Simulation summary

HfSnS4 in Pmma was studied in PET-OMAD-S (machine-learned potential), where its energy relative to the I-4m2 order equals -4.008 meV/atom.